Formula	Symmetry	Case	Theory	Remark	Y displacement from the ideal lattice site [Å]
zinc-blende AlP	F-43m	Y on Al's site, neutral	r²SCAN	-	0.01
InP	-	Y substituting for In, zero net charge	r²SCAN	-	0.01
GaInZnO₄	R3m	Y substituting for Zn, ordered approximant, net defect charge +1 e	r²SCAN	-	0.01
diamond cubic Si	Fd-3m	Y on Si's site, charge +1, Y relaxed off the site	r²SCAN	rough, as its electronic state depends on the k-points	0.88